DFT results

[DFT (r2SCAN)] CuCrS2 (copper chromium disulfide) in #160, neutral interstitial Cr, 28-atom cell: calculated gap between filled and empty levels = 0.000 eV
[WC] Sr2ZnPBi in #2, Sn atom occupying a Bi lattice site, 1 in 6: calculated gap between filled and empty levels = 0.000 eV
[PBE0] Cr2TiO4 in #15, Nb atom occupying a Ti lattice site, 1 in 4: calculated gap between filled and empty levels = 2.179 eV, net spin moment of the cell = 1 μB, largest spin moment on one atom = 3.178 μB
[DD-RSH-CAM] Y2OS2 in #14, As atom occupying a S lattice site (5-fold site), 1 in 16: calculated gap between filled and empty levels = 1.943 eV, net spin moment of the cell = 1 μB, largest spin moment on one atom = 0.327 μB
[DFT-PBEsol] In6P2As3Sb in #1, S atom occupying a P lattice site (site 1 of 2), 1 in 4: calculated gap between filled and empty levels = 0.000 eV
[DFT (r2SCAN)] In4GaB2As7 in #44, neutral As vacancy defect (next to 4 In), 28-atom cell: calculated gap between filled and empty levels = 0.000 eV
[hybrid DFT (HSE06)] KVS2O8 in #148, neutral S vacancy defect, 36-atom cell: calculated gap between filled and empty levels = 0.556 eV, net spin moment of the cell = 4 μB, largest spin moment on one atom = 1.893 μB
[DFT (r2SCAN)] Rb2CdNiF6 in #225, neutral Ni vacancy defect, 40-atom cell (remark: not the ground state): calculated gap between filled and empty levels = 0.000 eV
[HSE12s] CaMo6Te6 in #174, neutral interstitial Mo, 26-atom cell: calculated gap between filled and empty levels = 0.000 eV, net spin moment of the cell = 2 μB, largest spin moment on one atom = 3.648 μB
[DFT-PBEsol] In6AlP5Sb2 in #160: calculated gap between filled and empty levels = 0.000 eV
[DFT (r2SCAN)] Ga8AsSb7 in #3, neutral Sb on the Ga site (site 2 of 4), 32-atom cell: calculated gap between filled and empty levels = 0.000 eV
[hybrid DFT (HSE06)] NaO2Br in P21/c, neutral Br vacancy, 32-atom cell: calculated gap between filled and empty levels = 0.000 eV